DFT results

formula, symmetry, experiment, functional, remark, ΔEf [eV/atom]
niobium cobalt boride NbCo2B2, I4/mmm, -, DFT-HSE06, doubtful: it includes the strain energy of another functional's geometry, -0.34
indium copper sulfide InCu3S2, C2/m, -, DFT-r2SCAN, -, -0.24
AcLaTl2Se2S2, P2/m, -, MACE-MPA-0 (machine-learned potential), -, -1.49
Ti-W-Zn compound Ti4WZn3, P4/mmm, -, rev-vdW-DF2, doubtful: it includes the strain energy of another functional's geometry, -0.17
zirconium germanide ZrGe, P63/mmc, -, DFT-PBEsol, -, -0.62
Pb3Cl3IBr2, R3, -, rVV10, -, -1.22
barium scandium silicide BaScSi, P4/nmm, -, DFT-HSE06, -, -0.53
CdHg2SSe2, Cmc21, -, rev-vdW-DF2, doubtful: it includes the strain energy of another functional's geometry, -0.32
B4As3P, Cm, -, DFT-HSE06, -, -0.19
WTi2SiC4, P3m1, -, RPA@r2SCAN, -, 0.07
Ba-Li-Cu compound BaLiCu2, R3m, -, WC, -, 0.03
ordered Ba2Mg0.5Zn0.5, P4/mmm, -, LAK, doubtful: it includes the strain energy of another functional's geometry, -0.09
yttrium bismuth oxide Y2BiO2, I4/mmm, -, DFT-HSE06, -, -2.85
Ga4AlN2As3, R3m, -, SCAN+rVV10, doubtful: it includes the strain energy of another functional's geometry, -0.26
Mg-Sc-Cu compound Mg2Sc2Cu, I4/mmm, -, r2SCAN+rVV10, -, -0.14
In2Ga4As3Sb3, P3m1, -, r2SCAN+SOC, -, -0.31
TeO2, Aea2, TeO2 (P41212): formation enthalpy = -322.6 kJ/mol (298 K), PBEsol+D3(BJ), doubtful: it relaxed to a cell whose proportions differ from the given one's by over 8%, -0.86
InVO4, Cmcm, -, DFT-r2SCAN, -, -2.28
radium strontium palladium oxide RaSrPd2O6, P3m1, -, DFT (LDA), doubtful: it includes the strain energy of another functional's geometry, -1.78
lanthanum titanium oxide La2Ti2O7, C2/m, -, OFR2, doubtful: it includes the strain energy of another functional's geometry, -3.41
Ga2Al2As3Sb, C2, -, DFT (LDA), -, -0.34
zinc lanthanum vanadium oxide ZnLa2VO6, R-3, -, DFT-HSE06, -, -2.92
magnesium aluminum tantalum oxide Mg2AlTaO6, Fm-3m, -, SevenNet-0 (machine-learned potential), -, -2.49
In4Sn2SeS, I-4, -, WC, doubtful: it includes the strain energy of another functional's geometry, -0.18
titanium nickel germanide TiNiGe, Pnma, -, DFT-r2SCAN, -, -0.71
Ta4NbVC3, P3m1, -, r2SCAN+SOC, -, -0.67
SnGe5Se5Te, P3m1, -, DFT-HSE06, doubtful: it includes the strain energy of another functional's geometry, -0.18
ordered Hg0.5Zn0.5Se, P3m1, -, DFT-PBEsol, -, -0.40
chalcopyrite MgSnP2, -, -, DFT-r2SCAN, -, -0.41
barium nickel silver nitride Ba2NiAgN, P4/mmm, -, DFT-HSE06, -, -0.29
Ni-Ag-Cu compound NiAgCu2, P4mm, -, MACE-MPA-0 (machine-learned potential), -, 0.11
Cd5S3SeTe, R3m, -, DFT-PBEsol, -, -0.55